First-principles data

formula	space group	case	method	remark	result
(10-14) PbSnTe2 surface	R-3m	-	r2SCAN+rVV10	-	ionisation energy 4.44 eV
Bi2SnS5	P21/m	-	r2SCAN+rVV10	-	formation enthalpy -0.43 eV atom⁻¹
ordered ZnSe0.875S0.125	P-42m	-	a photovoltaic cell's simulation (drift-diffusion, with HSE06's gap and AMSET on r2SCAN's bands)	-	PCE under a 520 nm laser 61.6 %; FF under 520 nm laser irradiation 84 %; short-circuit responsivity under a 520 nm laser 394 mA/W; open-circuit voltage under 520 nm laser illumination 1.86 V
In5BiSe	P21/m	-	r2SCAN+rVV10	-	V/N 28.9 Å³ per atom
LaTiAg6	Pm	-	r²SCAN	-	computed VBM–CBM gap 0.00 eV
Fe2MoO6	P63/m	-	r2SCAN+U	-	B_0 98 GPa
TiBO3	C2/c	-	r²SCAN	-	B_0 192 GPa
V3AlN	Cmcm	-	r²SCAN	the magnetic order is undecided	maximum local magnetic moment 0.35 Bohr magnetons; magnetization 0.00 T; magnitude of the spin polarization at the Fermi level 0.00 %; energy by which FM order is favored over the best competing order -3 meV per magnetic atom
HoOCl	R-3m	orbitals: Cl Ho O	r2SCAN+rVV10	-	proportion of chlorine s states at the top of the valence band of a free-standing single layer 0.00 %; relative Cl-p weight at the valence band edge of the isolated layer 40 %; proportion of holmium s states at the top of the valence band of a free-standing single layer 0.00 %; Ho d-orbital contribution to the VBM of an isolated layer 2 %; proportion of oxygen s states at the top of the valence band of a free-standing single layer 0.00 %; relative O-p weight at the valence band edge of the isolated layer 56 %
(20-1) ordered In0.2Al0.8N surface	P21	-	r²SCAN	-	surface formation energy 2.15 J m-2
TcNi2B2	C2/m	(111) surface, no spin	r²SCAN	-	surface formation energy 2.56 J m-2
Al4TaNb3O16	P2	-	r²SCAN	-	B_0 254 GPa
SrMo2O4	P42/mmc	-	r²SCAN	-	V/N 16.3 Å³ per atom
Sm2Cu3O6	C2/m	-	r2SCAN+U	-	ρ 7.33 g/cm³; energy relative to competing phases 42 meV/atom
MnFeBO4	Pnma	-	r2SCAN+U	-	computed VBM–CBM gap 0.68 eV
K3DyF6	P-3m1	-	r²SCAN	4f moments left out	magnetization M 0.00 Bohr magnetons per atom
NaTaWN4	P-1	-	r²SCAN	-	ρ 8.07 g/cm³; energy relative to competing phases 38 meV/atom; atomization energy per atom 5.97 eV atom⁻¹
Ag12CuAu3Te6S2	R32	-	r2SCAN+rVV10	-	B_0 56 GPa
hexagonal Laves phase ZrAl2	-	-	PBEsol	-	shear modulus G 94 GPa; Young's modulus E 224 GPa
Fe11CoB24	Cmc21	-	r²SCAN	-	B_0 327 GPa
defect stannite ZnGa2Se4	I-42m	-	HSE06	-	magnetization M 0.00 Bohr magnetons per atom
Be4P2Te	P42/nmc	-	r2SCAN+rVV10	-	computed VBM–CBM gap 0.95 eV
BaCuZnGe2	I-4m2	-	r2SCAN+rVV10	-	shear modulus G 43 GPa; Young's modulus E 107 GPa
CuIn2GeO6	Pbca	-	r²SCAN	-	formation enthalpy -1.61 eV atom⁻¹
ScIn3Se6	P-31m	-	r2SCAN+rVV10	-	formation enthalpy -0.97 eV atom⁻¹
GeV3OS4	P-1	-	r2SCAN+rVV10	-	magnetization M 0.00 Bohr magnetons per atom
Ga5RuO4	P21/m	-	r²SCAN	-	formation enthalpy -1.44 eV atom⁻¹
Be2B2O5	Cmc21	-	HSE06	-	computed VBM–CBM gap 9.52 eV
Ti2AlC MAX phase	P63/mmc	-	r²SCAN	-	Allen-Dynes logarithmic average frequency ω_ln calculated with the r2SCAN functional 35.2 meV; electron–phonon coupling constant times mean square phonon energy in r2SCAN 291 meV²
Fe2Ni2Ir	C2	-	r²SCAN	-	magnetization M 1.60 Bohr magnetons per atom
Al3BO6	P-1	-	r²SCAN	-	formation enthalpy -3.00 eV atom⁻¹
(11-23) Cs3TlI4 surface	R-3m	-	r2SCAN+rVV10	-	surface formation energy 0.21 J m-2